First-principles data

Crystal, Space group, System, experiment, Theory, Remark, Result
GeSb2Se4, R-3m, "(11-20) face, 3.9 Å thick", -, DFT-PBEsol, -, calculated minimum direct band gap 1.278 eV
MnFe2, Fmmm, "(001) surface, 5.9 Å film", -, DFT-PBEsol, -, mean nearest-neighbor separation 2.370 Å; geometric slab thickness excluding atomic radii 3.854 Å; shortest interatomic distance 2.370 Å
MgCdSSe, P3m1, "(11-20) surface, 6.2 Å film", -, DFT-PBEsol, -, ionization potential (IP) 6.01 eV
tetragonal scheelite BVO, -, "chlorine atom occupying an oxygen lattice site, 12.5% Cl doping", -, DFT-PBEsol, "doubtful: differences from other cells or methods may come from unequal k-meshes, smearings or other settings", maximum local spin moment 0.619 μB
L21 Co2FeAl, -, "(110) face, 4.0 Å thick", -, DFT-PBEsol, -, mean nearest-neighbor separation 2.357 Å; geometric slab thickness excluding atomic radii 2.349 Å; shortest interatomic distance 2.317 Å
rock-salt CaO, Fm-3m, "(001) surface, 9.6 Å film", CaO (Fm-3m): mean surface energy = 1.31 J/m² (heat of solution), PBE+D3(BJ), -, specific surface energy 1.11 J m-2
Hf2ZrC3, P-3m1, "chlorine atom occupying a carbon lattice site (next to 3 Hf and 3 Zr), 1 of 12 replaced", -, DFT (r2SCAN), -, D(E) averaged from about 0.4 eV below to about 0.4 eV above EF 0.166 states/eV per atom
TiSiC2, R3m, "neutral vacancy on the titanium sublattice, 28 atoms/cell", -, RPBE, -, total magnetic moment per cell 2 μB; maximum local spin moment 0.358 μB